We ran Meep, on r2SCAN on tetragonal Mn₃Al₅ (space group I4/mmm) and found that its wire-grid PER at 193 nm is 16.5 dB and its wire-grid polarizer transmittance at 193 nm is 33 %.

We ran r2SCAN+rVV10 on hexagonal Na₂Se₂ (sodium diselenide) (space group P6₃/mmc) and found that its bulk elastic modulus is 27 GPa.

We ran HSE on ScAlO3 perovskite (space group Pnma) (temperature: 300) and found that its κph at 300 K along the most thermally conductive direction, from the BTE at the HSE06 level is 11.67 W m⁻¹ K⁻¹, its average lattice thermal conductivity without isotope scattering at 300 K from the Boltzmann transport equation using HSE06 is 10.90 W m⁻¹ K⁻¹, its τ_4ph⁻¹/τ_tot⁻¹ for heat-carrying phonons at T = 300 K (HSE06, Boltzmann equation) is 8.0 %, its phonon mean free path at 50% cumulative lattice thermal conductivity at 300 K (BTE, HSE06) is 38.3 nm, its a-axis lattice thermal conductivity at 300 K (BTE, HSE06) is 10.83 W m⁻¹ K⁻¹ and its lattice thermal conductivity along the b axis at 300 K from the Boltzmann transport equation with HSE06 is 10.09 W m⁻¹ K⁻¹.

When hexagonal MgFe₆Ge₆ (space group P6/mmm) is calculated with r²SCAN, the shear modulus is 75 GPa and the tensile modulus is 187 GPa.

We ran r2SCANh, of the electrons alone, at long wavelengths on BaMg3TiN4 (space group Cm) and found that its birefringence Δn is 0.070 and its RI is 2.358.

We ran r2SCAN, Reuss's bound at 300 K on monoclinic La₂Cu₂Al (space group C2/c) and found that its Reuss bulk modulus KR at 300 K (r2SCAN) is 59.6 GPa.

We ran r²SCAN on tetragonal BaHo₂PdO₅ (space group P4/mbm) and found that its mass density is 8.82 g/cm³ and its energy above the convex hull of competing phases is 9 meV atom⁻¹.

When Hf2ZrC2 (space group C2/m) is calculated with r²SCAN, the E_f is -0.9 eV/atom.